Computed values

Q: What does HSE06 give for a C atom (bonded to 1 P at 1.92 Å and 3 Si at 1.92 to 1.95 Å; bonded to the added P; 1.2 Å into the 4H-SiC from the interface at the Si face (0001) of 4H-SiC) at a Si dangling bond (backed by three C) with P in place of the Si (charge 0; 0.5 Å into the 4H-SiC from the interface at the Si face (0001) of 4H-SiC) in a stack of atomistic model 3 of SiO2 on the basal planes of 4H-SiC (remark: one small model of the interface)?
A: The ground-state intrinsic atomic orbital (IAO) charge on the carbon atom is -0.95 e.